Relaxed structures from a DFT study of the reaction Ni(CH2CHCH2)(Cp)* → Ni(cyclo[CCHCHCHCH])(CH2CHCH2)* + H* on Al/Ni-terminated NiAl(110) precovered with 10.7 H per nm²

They can include metastable forms and reference structures, such as a clean host or a free molecule. Learned potentials proposed many of the starting structures, and made any amorphous part.

A slab (Al32H10Ni32), relaxed in rev-vdW-DF2 with the first 32 atoms held:
74
Lattice="9.9787 0 0 -3.3262 9.408 0 0 0 27.5" pbc="T T F"
Ni 0 0 6
Al 2.495 0 6
Ni 4.989 0 6
Al 7.484 0 6
Al -0.832 2.352 6
Ni 1.663 2.352 6
Al 4.158 2.352 6
Ni 6.652 2.352 6
Ni -1.663 4.704 6
Al 0.832 4.704 6
Ni 3.326 4.704 6
Al 5.821 4.704 6
Al -2.495 7.056 6
Ni 0 7.056 6
Al 2.495 7.056 6
Ni 4.989 7.056 6
Al 0.832 1.176 8.037
Ni 3.326 1.176 8.037
Al 5.821 1.176 8.037
Ni 8.316 1.176 8.037
Ni 0 3.528 8.037
Al 2.495 3.528 8.037
Ni 4.989 3.528 8.037
Al 7.484 3.528 8.037
Al -0.832 5.88 8.037
Ni 1.663 5.88 8.037
Al 4.158 5.88 8.037
Ni 6.653 5.88 8.037
Ni -1.663 8.232 8.037
Al 0.832 8.232 8.037
Ni 3.326 8.232 8.037
Al 5.821 8.232 8.037
Ni 0 0.001 10.037
Ni 4.989 0.001 10.041
Al 7.484 0.003 10.005
Al 4.127 2.359 10.034
Al 9.118 2.356 10.035
Al 2.526 7.05 10.034
Al -2.466 7.053 10.035
Al -0.833 9.406 10.005
Ni 1.648 2.368 10.091
Ni 6.632 2.376 10.082
Al 0.834 4.7 10.124
Al 5.819 4.708 10.124
Ni 0.02 7.033 10.082
Ni 5.004 7.041 10.09
Ni -1.663 4.704 10.211
Ni 3.326 4.703 10.229
Ni 3.272 1.132 12.037
Al 5.79 1.131 12.05
Ni 8.263 1.134 12.043
Ni -1.612 8.277 12.042
Al 0.861 8.278 12.05
Ni 3.379 8.278 12.037
Al 0.799 1.123 12.063
Al 5.852 8.286 12.061
Ni -0.144 3.321 12.157
Ni 4.848 3.318 12.159
Al 2.35 3.563 12.19
Al 7.341 3.572 12.181
Al -0.689 5.836 12.18
Al 4.302 5.845 12.189
Ni 1.805 6.091 12.159
Ni 6.796 6.087 12.155
H 7.229 0.177 13.01
H 3.676 2.462 13.043
H 8.669 2.472 13.039
H -2.016 6.936 13.038
H 2.979 6.945 13.042
H -0.582 9.235 13.011
H 0.965 3.32 13.331
H 5.963 3.297 13.327
H 0.688 6.122 13.325
H 5.686 6.095 13.329
